* TaNbO5 [No. 10], uniaxial strain ∥ [010]: -1.5%: SevenNet-l3i5 (machine-learned potential) strain energy per atom 1.095 meV per atom, longitudinal stress in uniaxial tension (+) or compression (−) -1.323 GPa